Calculated properties

monoclinic (P21/c) Hf0.5Zr0.5O2 with Te on 12.5% of the cation sites, stress-free, one quasi-random Hf14Zr14Te4O64 cell by DFT-r2SCAN (remark: not checked against measurements) → smallest pseudocubic lattice constant 5.179 angstrom, intermediate axis length of the pseudocubic unit cell 5.204 angstrom, longest pseudocubic lattice parameter 5.382 angstrom
amorphous Al2O3 with 7.2 F per nm², reaction Al* + 3 F* + 2 HCl(g) → Al vacancy + AlFCl2(g) + 2 HF(g) at a top Al atom (originally bonded to 2 O and 2 F), 1.11 nm² cell by rev-vdW-DF2//r2SCAN+rVV10 (remark: r2SCAN+rVV10 missed its lab check on which materials etch; one patch of a glass that a learned potential made; the surface is metastable, as it has a lower form) → overall reaction energy per atom removed 3.24 eV
In-Ga-Zn oxide (amorphous, 1:3:2 metal atomic ratio), O atom (neighbours Ga at 1.94 Å (which has 4 O), Ga at 1.94 Å (4 O), Zn at 2.11 Å (4 O), In at 2.24 Å (5 O); 3.72 Å from the defect) at an O vacancy (charge +2; the missing O was bonded to 2 In, 1 Ga and 1 Zn; nearest metals Ga at 2.1 Å, In at 2.3 Å, Zn at 2.5 Å, In at 2.7 Å and Ga at 3.6 Å), 1 eV broadening, energies calibrated against the measured ZnO peak by r2SCAN with half a core hole (remark: such values missed their lab check; a learned potential made the glass; includes a lasting rearrangement of the glass) → rising-edge energy at 0.25 Mb in the O K-edge absorption spectrum 532.78 eV, absorption-weighted mean photon energy ⟨E⟩ at the O K edge from 528 to 548 eV 538.91 eV, X-ray absorption peak energy Ep (O K edge, 1st of 3 peaks) 535.4 eV, hν at the 2nd of 3 O K-edge absorption maxima 537.9 eV, energy of the 3rd of 3 peaks in the O K-edge XAS spectrum 545.5 eV
SiH2Cl2 adsorbed on bare hexagonal La2O3(0001), not dissociated, surface concentration 0.83E14 cm-2 by r2SCAN+rVV10 (remark: at best metastable, as a reacted form is lower in r2SCAN+rVV10) → shortest adsorbate–surface Cl–La distance 3.02 angstrom, shortest adsorbate–surface H–La distance 2.55 angstrom, shortest adsorbate–surface Si–O distance 1.74 angstrom, largest Si-Cl bond length change, adsorbed minus free molecule 0.134 angstrom, largest Si-H bond length change, adsorbed minus free molecule 0.043 angstrom
P-doped SiGe (F-43m, 2.2×10²⁰ cm⁻³, 0.926% of Si sites substituted), ordered-alloy model without spin-orbit coupling, periodic arrangement of neutral dopant atoms, undoped bulk r2SCAN cell dimensions by TASK on r2SCAN geometries (remark: the same calculation in HSE06 missed its lab check) → calculated energy gap change due to doping, between the band edges of host character -0.013 eV
baddeleyite-type HfO2, Tc on Hf's site, in its lowest form at each charge by DD-r2SCAN (remark: not checked against measurements) → relaxation volume (charge state -1, electron reservoir at the VBM) 2.5 Å3, charge-state -1 relaxation volume, Fermi level pinned to the conduction band edge 1.3 Å3
SiH adlayer on the Cu(111) surface, simulation cell of 0.9 nm² in the surface plane by rev-vdW-DF2 (remark: at best metastable in rev-vdW-DF2) → surface work function at 14.4 adsorbates/nm² 4.52 eV, mean Bader charge per adsorbate at 14.4 per nm² 0.06 e
interstitial O in amorphous In-Ga-Zn oxide (In:Ga:Zn = 5:1:6), mean over sites, Fermi level at the conduction band minimum, against ½O2 by DFT-HSE06 (remark: a learned potential made the glass; not checked against measurements, and a related check on crystals missed) → formation energy of the defect in the 0 charge state 0.80 eV, formation energy of the defect in the -2 charge state -0.58 eV
gas-phase dissociative electron attachment e⁻ + GaMe2(CF3) → GaMe(CF3) + CH3⁻ by ωB97M-V//ωB97X-D3(BJ) (remark: not checked against measurements) → thermochemical onset at 0 K 3.22 eV
surface step cyclo[CH(SiI2)CHCHCHCH]* → cyclo[CH(SiI)CHCHCHCH]* + I* on the Ni-terminated δ-Ni2Si(100) surface, axes b < a < c by harmonic transition-state theory on optB88-vdW//rev-vdW-DF2 (remark: the same calculation in rev-vdW-DF2 missed its lab check on barriers) → log10(k1/s⁻¹), forward step, T = 200 °C 11.6, log10(k1/s⁻¹), forward step, T = 300 °C 11.7, log10(k1/s⁻¹), forward step, T = 400 °C 11.8, log₁₀(k_−1/s⁻¹), reverse step, per site with θ = 1 for each reacting adsorbate, T = 300 °C 9.3
the reaction Ru(CH3)Cp(CO)2* → Ru(CH3)(CO)2* + (Cp)* on Ru(0001) by optB88-vdW//rev-vdW-DF2 (remark: the same calculation in rev-vdW-DF2 missed its lab check; it probably has a faster way to split; DFT didn't follow the whole path) → forward activation barrier from the adsorbed reactant 0.68 eV, Ea,app (from the gas-phase reactant) -1.97 eV
amorphous InGaZnO4 with a low mass density of 4.75 g cm⁻³, O atom (neighbours Ga at 1.80 Å (which has 4 O), Zn at 1.90 Å (4 O), Zn at 2.01 Å (4 O); 1.72 Å from the defect) at an O vacancy (charge +2; the missing O was bonded to 1 In, 1 Ga and 1 Zn; nearest metals Zn at 1.7 Å, In at 2.3 Å, Ga at 2.3 Å, Ga at 3.3 Å and Zn at 3.5 Å), 1 eV broadening, energies calibrated against the measured ZnO peak by r2SCAN with a full core hole (remark: not checked against measurements; a learned potential made the glass) → maximum cross section σ_max of the sole O K-edge absorption peak 1.49 Mb
In-Ga-Zn oxide (amorphous, 5:1:3 metal atomic ratio), O atom (bonded to 1 Ga and 2 Zn; 3.74 Å from the defect) at interstitial H (charge -1; as a hydroxyl; nearest metals Zn at 2.4 Å, Ga at 2.5 Å, In at 2.6 Å, In at 2.7 Å and In at 2.8 Å) by DFT-r2SCAN (remark: such values missed their lab check; a learned potential made the glass; metals trap two of the electrons, and in HSE06 such forms are almost never as stable as charge +1) → C_Q(¹⁷O) 5.36 MHz, EFG asymmetry parameter η 0.65
bare NiSi (010) substrate (Pnma axes, b < a, c), Si atom (in I2Si; bonded to 2 I, and to 2 Si of the surface) of reacted SiI4 (split into I2Si (on Ni and Si) and 2 × I (on Ni and Si)), surface coverage 0.89 nm⁻² by RPBE ΔSCF on r2SCAN+rVV10 geometries (remark: not checked against measurements; the thin slab distorts; the surface is metastable, as it has a lower form; other products may be lower) → work-function-corrected Si 2p3/2 binding energy shift vs. Si with 4 bonded I neighbours in SiI4 vapour (Φ of the adsorbate-free surface added) -3.83 eV
amorphous TiO2, reaction Ti-O + H2 → Ti-H + H-O of one molecule with one Ti-O bond, at one 1.87 Å bond picked for a low transition state, with the attacked Ti bonded to 5 O, and the leaving O to 3 Ti at angles of 101° and 124° to the bond by r2SCAN+rVV10 (remark: barely checked against measurements; a learned potential made the glass; other bonds change too; probably about 0.2 eV too low, to judge by coupled cluster on molecules; the search is unsure in glasses with a metal; reducing the cations instead may be far more favourable; includes the molecule's move from another atom, where it may react more easily; the attacked bond doesn't fully break) → energy barrier relative to the most stable pre-reaction complex at the bond 0.44 eV
Σ17[001](530) symmetric tilt GB in BCC Fe by DFT-r2SCAN (remark: not checked against measurements) → ideal work of cleavage of the bulk crystal on the GB planes 5.10 J/m2
OH⁻-induced rupture of the Si–C bond of SiF3-CH2SiH3 (a molecular model of SiC or SiCO) in aqueous media, explicit solvation by 3 further H2O, 1 mol dm⁻³ etchant, by an associative mechanism by LC-ωPBE-D3(BJ)/SMD//B3LYP-D4 (remark: this method missed its lab check; the change with temperature is unreliable) → log10 of the reaction rate per bond in 1/s from the Eyring equation at 80 °C with 1 M etchant -8.0
AlN(10-10), with one NH2 on each top Al and one H on each top N, reaction N-H* + SiH3(NiPr2) → N-SiH3* + HNiPr2 (first ligand exchange), 0.93 nm² cell by RPBE//r2SCAN+rVV10 (remark: r2SCAN+rVV10 missed its lab check on barriers; a higher saddle may lie on the way) → forward reaction barrier from the adsorbed state 1.29 eV, transition-state energy relative to the separated reactants 1.68 eV, backward barrier from the adsorbed products 1.33 eV, overall reaction barrier, maximum energy rise from any state to a subsequent state, including product desorption 1.90 eV
H2O + Si(OH)3(CH2OH) → CH3OH + Si(OH)4 (in water), non-ionized species at 1 mol·L⁻¹ in pure water, solvent not modeled explicitly by LC-ωPBE-D3(BJ)/SMD//B3LYP-D4 (remark: checked against only a few measurements) → ΔG of reaction (25 °C) -114.7 kJ/mol
dissociation of adsorbed OH into adsorbed H and O on Al/Ni-terminated NiAl(110) by r2SCAN+rVV10//rev-vdW-DF2 (remark: the same calculation in rev-vdW-DF2 missed its lab check) → forward activation barrier from the adsorbed reactant 0.96 eV
gaseous SnF(OH), name: fluoro(hydroxo)tin by ωB97X-D3(BJ) → ZPE correction 0.401 eV
polar orthorhombic (Pca21) Hf0.5Zr0.5O2 with Y on 6.25% of the cation sites and compensating vacancies on 1.56% of the O sites, (111) film at +1% biaxial strain, one quasi-random Hf15Zr15Y2O63 cell, uniform polarization reversal with oxygen crossing the cation planes, through Pbcm by DFT-PBEsol (remark: the same calculation in r2SCAN+rVV10 missed its lab check; real films switch at far lower fields) → intrinsic coercive field from the maximum slope of the switching path, forward 18.5 MV/cm, theoretical intrinsic coercivity from the steepest slope of the polarization-reversal path, backward 17.4 MV/cm
the gas-phase dissociative ionization e⁻ + MoCp2Me2 → MoCp2Me + CH3⁺ + 2 e⁻ by r2SCAN-D4//ωB97X-D3(BJ) (remark: not checked against measurements) → thermochemical onset at 0 K 11.85 eV
rutile-type TiO2 with 2 substitutional Al on the Ti sublattice and 1 vacancy on the O sublattice per 16-formula-unit cell, (100) epilayer, +1% biaxial strain, most stable atomic arrangement identified, sp. gr. P1 by DFT (LDA) (remark: not checked against measurements; the rutile cell can't hold a distortion that may lower it) → strain energy with respect to the stress-free structure 6.1 meV per formula unit, mean in-plane stress (positive for tension) 3.2 GPa